SevenNet-0 (machine-learned potential) gives hexagonal AgHfSi (P6̄m2) a formation energy of -0.29 eV/atom. LDA predicts that CsRb3Te2 (P-4m2) (remark: doubtful: it includes the strain energy of another functional's geometry) has a formation energy of -1.07 eV/atom. GGA-PBEsol predicts that tetragonal AgLiRuSc₃ (I4/mmm) has a formation energy of -0.31 eV/atom. r²SCAN gives MgSnP2 (I-42d) a formation energy of -0.42 eV/atom. HSE gives K2Li4BiAs (Pmm2) a formation energy of -0.61 eV/atom. MACE-MPA-0 (machine-learned potential) predicts that monoclinic SnZnCu₂S₂Se₂ (C2) has a formation energy of -0.43 eV/atom. PET-OMat-S (machine-learned potential) gives orthorhombic GaRhLa (Amm2) a formation energy of -0.76 eV/atom. OFR2 gives NbVRe2 (Fm-3m) a formation energy of -0.32 eV/atom. PET-OMat-S (machine-learned potential) gives trigonal AlGa₅N₂Sb₄ (P3m1) a formation energy of 0.16 eV/atom. GGA-PBEsol predicts that tetragonal AlAgMg₂Te₄ (I4̄2m) has a formation energy of -0.55 eV/atom. HSE gives rhombohedral Mn₂Mg₂S₃Se (R3m) (remark: not the ground state) a formation energy of -1.33 eV/atom. HSE predicts that cubic GaSr₃O (Pm3̄m) has a formation energy of -1.23 eV/atom. r²SCAN gives Sb2Ga3BP6 (Pmm2) a formation energy of -0.04 eV/atom. RPA@PBEsol predicts that WFeIrRh (I-4m2) (remark: doubtful: it includes the strain energy of another functional's geometry) has a formation energy of -0.22 eV/atom. HSE gives cubic AlW₃ (Pm3̄n) (remark: doubtful: it includes the strain energy of another functional's geometry) a formation energy of -0.06 eV/atom. MACE-MPA-0 (machine-learned potential) predicts that triclinic Al₂MgSeSTe₂ (P1) has a formation energy of -0.82 eV/atom.